DFT (LDA) predicts that NbZrO4 in No. 115 has a density of states N(E) averaged over approximately EF ± 0.2 eV of 0.606 states/eV per atom.
DFT-PBEsol gives MoNbAg2Al4 in Pmm2 (-2.4% biaxial strain in the (100) plane, other dimensions held) a density of states N(E) averaged over approximately EF ± 0.2 eV of 0.576 states/eV per atom, an E_strain of 17.74 meV per atom and a mean in-plane stress (negative in compression) of -7.691 GPa.
DFT-r2SCAN gives Ga3PSb2 in P3m1 (on the lattice of In3PSb2) a density of states N(E) averaged over approximately EF ± 0.2 eV of 0.061 states/eV per atom.
DFT (LDA) predicts that ordered Zr0.25Ti0.75Si in No. 47 (+2% strain along the [100] axis, no transverse cell relaxation) has a density of states N(E) averaged over approximately EF ± 0.2 eV of 0.579 states/eV per atom.
DFT-PBEsol gives Mo2TaTi in No. 44 ((100) biaxial strain, ε = +3%) a density of states N(E) averaged over approximately EF ± 0.2 eV of 0.820 states/eV per atom, an average electron speed at the Fermi level of 4.512 10⁵ m/s, an E_strain of 30.19 meV per atom and a mean in-plane stress (negative in compression) of 10.28 GPa.
DFT (LDA) predicts that SnGaV6 in No. 200 (antiferromagnetic order between adjacent (111) planes) has a density of states N(E) averaged over approximately EF ± 0.2 eV of 1.667 states/eV per atom and a max. atomic spin moment ms of 0.000 μ_B.
revPBE gives TiTaO4 in I-4m2 (+2% uniaxial strain along [100], other dimensions held) a density of states N(E) averaged over approximately EF ± 0.2 eV of 0.638 states/eV per atom, a spin polarization ratio near the Fermi energy of 88.76 % and a max. atomic spin moment ms of 0.702 μ_B.
DFT-PBE gives Ti3ScN4 in No. 65 a density of states N(E) averaged over approximately EF ± 0.2 eV of 0.378 states/eV per atom.
DFT-PBEsol predicts that Ni3Fe in R-3m (+2% uniaxial strain along [11-20], other dimensions held) has a density of states N(E) averaged over approximately EF ± 0.2 eV of 1.227 states/eV per atom, an average electron speed at the Fermi level of 2.636 10⁵ m/s, a spin polarization ratio near the Fermi energy of -68.00 %, a max. atomic spin moment ms of 2.440 μ_B, an E_strain of 4.336 meV per atom and an applied uniaxial stress (σ > 0 for tension) of 6.533 GPa. Experiment gives unstrained Ni3Fe (Cu3Au type, Pm-3m) an ordered moment of 2.99 μB (for Fe, ordered state).
DFT-PBEsol gives AgNiAu2 in Pmm2 (at 16 GPa) a density of states N(E) averaged over approximately EF ± 0.2 eV of 0.651 states/eV per atom and an average electron speed at the Fermi level of 4.275 10⁵ m/s.
PBE+D3(BJ) predicts that SnVSe4 in No. 156 has a density of states N(E) averaged over approximately EF ± 0.2 eV of 0.419 states/eV per atom, a spin polarization ratio near the Fermi energy of 69.86 % and a max. atomic spin moment ms of 1.236 μ_B.
LDA+SOC gives a two-dimensional crystal of ReMoS4 (strained +1.6% along both in-plane axes) (remark: doubtful: the average over energy may be far from the value at the Fermi level itself, and can even change the other way) a density of states N(E) averaged over approximately EF ± 0.2 eV of 0.590 states/eV per atom.
DFT-PBE predicts that AuLa2Ge3Si3 in No. 38 has a density of states N(E) averaged over approximately EF ± 0.2 eV of 0.312 states/eV per atom.
DFT-PBE gives Sn2AuCu2In in No. 107 (constrained to the AgCu2AuSn2 lattice) a density of states N(E) averaged over approximately EF ± 0.2 eV of 0.352 states/eV per atom.
DFT-PBE predicts that AlPtNb6 in No. 200 (constrained to the Mo6PtAl lattice) (remark: doubtful) has a density of states N(E) averaged over approximately EF ± 0.2 eV of 1.389 states/eV per atom.
DFT-PBEsol gives NiPtCoRu in No. 25 (constrained to the FeCoPtNi lattice) (remark: doubtful) a density of states N(E) averaged over approximately EF ± 0.2 eV of 1.220 states/eV per atom, an average electron speed at the Fermi level of 2.757 10⁵ m/s, a spin polarization ratio near the Fermi energy of -8.44 % and a max. atomic spin moment ms of 0.967 μ_B.
DFT-r2SCAN predicts that AlInO3 in No. 221 (constrained to the YAlO3 lattice) has a density of states N(E) averaged over approximately EF ± 0.2 eV of 0.187 states/eV per atom.
DFT-PBE gives AuCu2Sn in Amm2 (-1% biaxial strain in the (001) plane) a density of states N(E) averaged over approximately EF ± 0.2 eV of 0.289 states/eV per atom, an E_strain of 0.653 meV per atom and a mean in-plane stress (negative in compression) of -0.560 GPa.
DFT-PBE predicts that Pd2Ge in No. 194 has a density of states N(E) averaged over approximately EF ± 0.2 eV of 0.558 states/eV per atom.
DFT-PBE gives AlCo in No. 25 (under uniaxial strain of -2.25% in the [001] direction) a density of states N(E) averaged over approximately EF ± 0.2 eV of 0.906 states/eV per atom, a spin polarization ratio near the Fermi energy of -39.51 % and a max. atomic spin moment ms of 1.094 μ_B.
DFT-PBEsol predicts that ScHfCu2 in P4/mmm (+1% uniaxial strain along [100], other dimensions held) has a density of states N(E) averaged over approximately EF ± 0.2 eV of 1.128 states/eV per atom, an E_strain of 0.590 meV per atom and an applied uniaxial stress (σ > 0 for tension) of 1.331 GPa.
PBEsol+SOC predicts that Nb2Ta2Si3Ge in No. 6 ((001) biaxial strain, ε = -0.75%) has a density of states N(E) averaged over approximately EF ± 0.2 eV of 0.383 states/eV per atom.
DFT-PBE gives L12 Cu3Pd a density of states N(E) averaged over approximately EF ± 0.2 eV of 0.391 states/eV per atom, an average electron speed at the Fermi level of 6.781 10⁵ m/s, a direction-averaged Drude plasma frequency of 6.860 eV and a directionally averaged resistivity–mean free path product of 8.202 10⁻¹⁶ Ω m².
PBEsol+SOC gives GePbCSn in No. 156 a density of states N(E) averaged over approximately EF ± 0.2 eV of 0.496 states/eV per atom and an average electron speed at the Fermi level of 6.570 10⁵ m/s.
DFT-PBE gives RuCo5 in P2/m (-1% uniaxial strain along [010]) a density of states N(E) averaged over approximately EF ± 0.2 eV of 1.398 states/eV per atom, a spin polarization ratio near the Fermi energy of -44.89 %, a max. atomic spin moment ms of 1.727 μ_B, an E_strain of 1.034 meV per atom and an applied uniaxial stress (σ > 0 for tension) of -2.905 GPa.
DFT-PBEsol predicts that Mo2TiHfN4 in No. 25 has a density of states N(E) averaged over approximately EF ± 0.2 eV of 0.285 states/eV per atom.
DFT-PBE gives Al2CaSrO6 in No. 123 (under uniaxial strain of -1.5% in the [001] direction) a density of states N(E) averaged over approximately EF ± 0.2 eV of 0.642 states/eV per atom, an E_strain of 1.887 meV per atom and an applied uniaxial stress (σ > 0 for tension) of -3.638 GPa.
DFT (LDA) gives MoTaS2Te2 in P-6m2 a density of states N(E) averaged over approximately EF ± 0.2 eV of 0.561 states/eV per atom.
DFT-PBE predicts that FeCoB2 in Pmn21 (-0.5% biaxial strain in the (010) plane) has a density of states N(E) averaged over approximately EF ± 0.2 eV of 0.591 states/eV per atom, a spin polarization ratio near the Fermi energy of -65.67 %, a max. atomic spin moment ms of 1.262 μ_B, an E_strain of 0.472 meV per atom and a mean in-plane stress (negative in compression) of -2.124 GPa.
RPBE predicts that cubic AlPt3 (+3% strain along the [110] axis, no transverse cell relaxation) has a density of states N(E) averaged over approximately EF ± 0.2 eV of 0.696 states/eV per atom and an average electron speed at the Fermi level of 3.796 10⁵ m/s.
r2SCAN+D3(BJ) predicts that CuSnO2 in No. 99 has a density of states N(E) averaged over approximately EF ± 0.2 eV of 0.380 states/eV per atom and an average electron speed at the Fermi level of 3.756 10⁵ m/s.
DFT-PBEsol predicts that Al4HfBa in No. 216 has a density of states N(E) averaged over approximately EF ± 0.2 eV of 0.733 states/eV per atom.